Simulation summary

| Crystal | Symmetry | Method | Remark | Alloy formation enthalpy from the I4/mmm parent compounds Mg3Al and Au3Al [meV atom⁻¹] |
|---|---|---|---|---|
| MgAu2Al | I4/mmm, No. 139 | EAM (force field) | doubtful: it relaxed to a cell whose proportions differ from the given one's by over 8% | 145.6 |